Simulation summary

- Ca3S2Se(11-20) slab [#187], 8.0-Å-thick slab: HSE06@PBE theoretical VBM–CBM gap 3.17 eV
- CoAg2Cu [#12]: EAM (force field) mean atomic volume 14.6 Å³ per atom